Simulation summary

With r2SCAN on r2SCAN+rVV10 geometries, we obtain for a surface Zn atom (bonded to 3 O, and to F of the adsorbate; 1.5 Å below the adsorbate-free surface's top heavy atom) beside intact adsorbed BF3 on hydroxylated wurtzite ZnO(0001) with a bridging OH density of 5.6 × 10¹⁴ cm⁻² (surface concentration Γ = 0.92 nm⁻²) (remark: the slab has an unscreened polarization field; a bond of the surface opens) a Zn Bader charge (ground state) of 1.29 e and a Bader charge of Zn with the core hole (hole charge included) of 1.89 e.

Calculations on gaseous Ti(NCO)(NMe2)3 (name: tris(dimethylamido)(isocyanato)titanium) with binary-encounter-Bethe (BEB) theory on Hartree-Fock orbitals with an ωB97M-V threshold (remark: not checked against measurements) yield a maximum total ionisation cross section by electron impact of 30.7 Å² and an incident electron energy at maximum ionization cross section of 79 eV.

With rev-vdW-DF2, we obtain for CH3C(CH2)(CH3)NH2(ads) → CH3C(CH)(CH3)NH2(ads) + H(ads) on the Co(0001) surface (remark: this method missed its lab check) a forward barrier Ea,fwd, referenced to the adsorbed reactant of 0.39 eV.

With HISS, we obtain for an In dangling bond (backed by two As and two O) with added F near the interface of Al2O3 on In-terminated InAs(001) (d = 1.0 Å into InAs, measured from interface 1 (Al2O3 on the upper, cation-terminated (001) face of InAs)) (remark: one site in one model; the site was built around H, so may be tight; a lower structure may be missing; the passivant also bonds to other atoms; not checked against measurements) an energy gain upon attaching an isolated fluorine atom with the electron chemical potential at the VBM of InAs of 3.11 eV, an energy cost of removing the bound F as a free atom with EF at mid-gap of InAs of 3.38 eV and an Eb vs. free F atom (EF = Ec of InAs, > 0 if bound) of 3.66 eV.

Calculations on Sc_{Si}-F_{C} in 4H-silicon carbide (polytype 4H, total charge Q = +1, local symmetry Cs) with r2SCAN yield a mean F–Si distance (defect F to 2 Si neighbours) of 1.879 Å and a net integrated spin magnetization of 1 μB.

Calculations on the reaction Te (adatom) + Si (top layer) → Te (top layer) + Si (adatom) (an adatom's exchange into the top layer) on clean Si0.75Ge0.25(001)-(2×1) strained to Si (−1.0%) (lateral cell area of 2.36 nm²) with RPBE//r2SCAN+rVV10 (remark: not checked against measurements; a bare dimer is flat rather than buckled in some state; one random arrangement of the alloy) yield an energy of reaction of 0.85 eV.

With HSE06, we obtain for the point defect Be_{Al} in alpha-aluminum oxide (charge +1, spin 1, about C1 symmetry, nucleus: Al with 6 O at 1.83 to 1.99 Å, 1.87 Å from the atom with the most spin) a ²⁷Al quadrupolar coupling constant of -2.23 MHz, a quadrupolar asymmetry parameter ηQ of 0.63, a N↑ − N↓ in the atom's Voronoi cell of -0.008 electrons, a l = 0 projected spin population in the atom's PAW sphere of -0.003 electrons, a net p-electron spin within the atom's projector augmented-wave sphere of -0.005 electrons and a d-orbital spin population in the atom's PAW sphere of -0.001 electrons.

With HISS + transition-state theory with r2SCAN prefactors, we obtain for V_O defect in amorphous In-Hf-Zn oxide, In/Hf/Zn = 3/1/2 (avg. over sites) (remark: a learned potential made the glass; not checked against measurements; in r2SCAN it would probably ionise first at most sites; a larger cell would probably lower r2SCAN's barrier at most sites) a log10(k/s⁻¹) for the lowest-barrier vacancy jump at 100 °C, q = 0 of -6.7, a log10(k/s⁻¹) for the lowest-barrier vacancy jump at 250 °C, q = 0 of -0.9 and a log10(k/s⁻¹) for the lowest-barrier vacancy jump at 400 °C, q = 0 of 2.4.

Calculations on CHCN* → CHC* + N* on Al/Cu-terminated θ-CuAl2(101) with r2SCAN+rVV10//rev-vdW-DF2 (remark: the same calculation in rev-vdW-DF2 missed its lab check; the surface itself rearranges) yield a forward barrier Ea,fwd, referenced to the adsorbed reactant of 1.30 eV.

Calculations on gaseous As(NEtMe)2(OH)⁻ (doublet, anion of: bis(ethylmethylamino)(hydroxy)arsine) with ωB97X-D3(BJ) (remark: the ion is at best metastable) yield a highest Hirshfeld spin population on one ethylmethylamido ligand of 0.15 and a Hirshfeld ρs(OH ligand) of 0.12.

Calculations on Sn_Mo in a-Mo2C (unweighted average over sites) with PBEsol on r2SCAN geometries (remark: not checked against measurements; a learned potential made the glass; only 2 sites gave a value; sites were chosen for an easy hop of the host's atom) yield a migration barrier into a neighboring Mo vacancy of 0.57 eV.

Calculations on a bilayer of GaSe-type GaInSe2 (Se-In-Ga-Se from the bottom) on SnSe2 sliding from AbC AbbA to AbC BccB stacking (stacking sequence read from the bottom up, capital letters denote anions, lattice-matched by strain) with HSE06-D3(BJ) on r2SCAN+rVV10 geometries (remark: not checked against measurements) yield a change in the electrostatic potential step (top vacuum minus bottom vacuum) of -1.2 mV and a switchable 2D polarization (half the absolute change in out-of-plane dipole moment per unit area) of 0.005 pC/m.